DFT results

According to the study of a defect (r²SCAN+rVV10, against HSE06's band edges, with one trapped carrier's self-interaction removed), Li replacing Cd in cubic Cd3BeSe4 (P-43m) has a defect's formation energy in mid-gap, under the growth that favours it of 0.13 eV.
At the the study of a defect (r²SCAN, against HSE06's band edges) level, Ag replacing Zn in tetragonal ordered ZnSn0.5Si0.5P2 (I-4) shows a defect's formation energy in mid-gap, under the growth that favours it of 0.48 eV and a defect's formation energy in mid-gap on its cheapest site, under the growth that favours it of 0.48 eV.
At the the study of a defect (r²SCAN, against HSE06's band edges) level, interstitial F in GeSi3 (P-4m2) shows a defect's formation energy in mid-gap, under the growth that favours it of 2.54 eV and an interstitial's formation energy in mid-gap, from its element of -1.69 eV.
At the the study of a defect (r²SCAN, against HSE06's band edges) level, Cs replacing Ba in tetragonal ordered Ba0.75Sr0.25TiO3 (I4mm) shows a defect's formation energy in mid-gap, under the growth that favours it of 1.38 eV.
At the the study of a defect (r²SCAN, against HSE06's band edges, with one trapped carrier's self-interaction removed) level, a Li interstitial defect in triclinic Sr3Ga4O9 (P-1) shows a defect's formation energy in mid-gap, under the growth that favours it of -0.49 eV and an interstitial's formation energy in mid-gap, from its element of -1.75 eV.
According to the study of a defect (r²SCAN+rVV10, against HSE06's band edges, with one trapped carrier's self-interaction removed), Cu replacing Cd in monoclinic ordered Cd0.5Zn0.5Te0.25Se0.75 (C2) has a defect's formation energy in mid-gap, under the growth that favours it of 0.48 eV and a defect's formation energy in mid-gap on its cheapest site, under the growth that favours it of 0.48 eV.
At the the study of a defect (r²SCAN, against HSE06's band edges) level, Cu replacing As in tetragonal MgAs2 (I4122) shows a defect's formation energy in mid-gap, under the growth that favours it of 1.68 eV.
According to the study of a defect (r²SCAN+rVV10, against HSE06's band edges), interstitial Li in In7Te10 (R32) has a defect's formation energy in mid-gap, under the growth that favours it of 0.13 eV and an interstitial's formation energy in mid-gap, from its element of -1.65 eV.